When caesium cobaltinitrite in Fm-3 is calculated with r2SCAN+rVV10, the volume is 15 A^3/atom.
We ran the study of doping limits (r2SCAN+rVV10, against HSE06's band edges) on GaAlSbAs in R3m and found that its upper limit of the Fermi level under n-type doping, measured down from the CBM is -1.04 eV and its Fermi-level limit for hole doping, measured upward from the top of the valence band is -0.71 eV.
When Cu3 Mg2 Os1 (10-14) in R-3m is calculated with DFT (r2SCAN), the surface energy σ is 1.7 J m-2.
We ran G0W0@r2SCAN on AgSbSeO2F6 in P21/c and found that its computed smallest vertical QP gap minus fundamental QP gap (G₀W₀ without e–h interaction) is 0.00 eV.
We ran DFT (r2SCAN) on Au1 Gd1 Mg2 (041) in Cmcm and found that its electron work function is 3.2 eV.
We ran r2SCAN+rVV10 on Ca3Ga2S6 in R-3m and found that its bulk elastic modulus is 46 GPa.
We ran DFT (r2SCAN) on Ba1 O4 Pd2 in I41/a and found that its ΔHf is -1.3 eV per atom.
When HoPt2Si2 in P4/nmm is calculated with DFT (r2SCAN), the volume is 17 A^3/atom.
We ran DFT (r2SCAN) on In2 Tm13 (010) in C2/m and found that its surface energy σ is 1.1 J m-2.
When SrNi4O8 in R-3m is calculated with r2SCAN+U+rVV10, the rigidity modulus is 54 GPa and the Young's modulus is 137 GPa.
When Cu6 In1 O8 (111) in Fm-3m is calculated with DFT (r2SCAN), the surface energy σ is 0.8 J m-2.
When Mn1 Rb2 Te2 (110) in Ibam is calculated with DFT (r2SCAN), the surface energy σ is 0.2 J m-2.
When Sc12Co5Al in Immm is calculated with DFT (r2SCAN), the mass density is 4.14 g/cm^3, the ΔE vs. competing phases is 17 meV atom⁻¹, the E_coh per atom is 4.41 eV per atom and the DOS(EF) is 0.74 per eV per atom.
When O4 Sc4 Te3 in Amm2 is calculated with hybrid DFT (HSE06), the computed bandgap is 0.0 eV.
We ran phonons at Γ and the response to a field (r2SCAN+rVV10) on MgCdSn2As4 in I-4 (temperature: 300, carriers: holes, doping: 19) and found that its zero-frequency dielectric constant ε(0) given to AMSET is 13.9 and its effective PO phonon energy ħω_PO is 27 meV.
We ran DFT (r2SCAN) on Al1 Ni1 Tb1 (11-20) in P-62m (ISPIN = 1) and found that its surface energy σ is 1.5 J m-2.
We ran DFT (r2SCAN) on As1 Sb1 U1 (001) in P4/nmm and found that its r2SCAN Ead(CO) is -0.92 eV.
When B1 Cl3 Y3 in I4132 is calculated with DFT (r2SCAN), the bulk elastic modulus is 47 GPa.
When Ba3Ca4Au4 in Immm is calculated with r2SCAN+rVV10, the degree of elongation of the equilibrium particle shape is 1.06, the Wulff shape flatness is 1.073, the percentage area of the main crystallographic form in the equilibrium habit is 26 %, the mean surface energy of the equilibrium morphology is 0.60 J m-2, the formation energy at a particle size of 5 nm is -0.439 eV per atom and the particle sphericity from the Wulff construction is 0.96.
When pyrite cobalt disulphide (210) is calculated with DFT (r2SCAN), the surface energy σ is 0.9 J m-2.
We ran a search for hops corrected in HSE06 (with a learned potential, which alone relaxed some or all structures) on Gd5 O12 Y3 in I212121 (ion: O, by: vacancy, directions: 3) (remark: here with no correction for the supercell's size) and found that its O vacancy migration barrier for 3D diffusion (HSE06) is 0.90 eV.
When Ba2 F10 Mg3 in C2/m is calculated with hybrid DFT (HSE06), the computed bandgap is 9.5 eV.
We ran r2SCAN+rVV10 on In1 Mg3 (20-21) in P63/mmc and found that its surface energy σ is 0.8 J m-2.
When CuZn2GaTe4 in I-42m is calculated with HSE06 with spin-orbit coupling, the bandgap calculated using HSE06 with SOC is 1.62 eV, the spin-orbit split-off energy ΔSO (HSE06) is 0.838 eV, the HSE06 spin-splitting energy ΔE at the VBM is 0.000 meV, the linear-in-k spin-splitting parameter of the valence band edge from HSE06 is 0.10 eV Å, the Rashba-like share of the spin pattern at the top of the valence band (HSE06 hybrid functional) is 0.00 % and the uniaxial share of the spin texture around the valence band maximum, calculated with HSE06 is 51 %.
We ran a learned potential, harmonic, on a structure that the potential relaxed and DFT didn't on Ruddlesden–Popper Sr4Ti3O10 and found that its frequency of the softest zone-centre optic mode with a machine-learning interatomic potential (negative when imaginary) is -74 cm^-1, its highest zone-centre mode wavenumber from an ML force field neglecting LO/TO splitting is 763 cm^-1, its minimum phonon frequency over cell-doubling q-points with a machine-learned interatomic potential (negative values denote imaginary frequencies) is -73 cm^-1, its largest imaginary phonon frequency from a machine-learning potential (given as negative, 0 if none) is -74 cm^-1 and its phonon ω_max (MLIP) is 853 cm^-1.
We ran r2SCAN+rVV10 on As15 In16 Sb1 in I-43m and found that its rigidity modulus is 28 GPa and its Young's modulus is 72 GPa.
We ran DFT (r2SCAN) on Fe31 Sr1 in Fm-3m and found that its max. atomic moment is 2.84 μ_B, its magnetization is 2.45 T, its unsigned degree of spin polarisation at EF is 70 % and its FM stabilisation energy against the most favourable competing order is 133 meV per magnetic atom.
When Bi1 Gd1 Te3 in R3m is calculated with PBEsol, on the structure from r2SCAN+rVV10, the optical dielectric constant is 15.83.
We ran DFT (r2SCAN) on Al1 Li1 O4 Ti1 in P4322 and found that its ΔHf is -3.1 eV per atom.
When a Si interstitial defect in Ge3 Ru2 in P-4c2 is calculated with DFT (r2SCAN), the volume occupied by a single inserted Si atom is 9.6 Å^3 and the change in total cell magnetisation on addition of one silicon atom is 0.00 μ_B.
When an Al dopant on a Si site in X2-yttrium oxyorthosilicate in C2/c is calculated with r2SCAN, against HSE06's band edges, the defect acceptor level above the valence band edge is 1.44 eV, the depth of the deepest CTL from the closest band edge is 1.44 eV, the defect luminescence band maximum is 3.83 eV and the classical capture barrier is 2.97 eV.
When a Li interstitial defect in Cu3 N5 Sr6 in P42mc is calculated with DFT (r2SCAN) (remark: may include the filling of a band), the E_bind (single Li interstitial) is -1.42 eV and the single-Li insertion potential is -1.42 V.